Calculated properties

Crystal	Case	Functional	Remark	Electron Fermi energy (EF − Ec) with the donors replaced by host atoms and their electrons compensated by jellium [eV]
Te-doped Si (Fd-3m, 3.12 at.% substitutional Te, 1.5×10²¹ cm⁻³)	neutral dopants in a periodic supercell, undoped r2SCAN lattice parameters, without SOC	HSE06 on r²SCAN geometries	not checked against measurements	0.551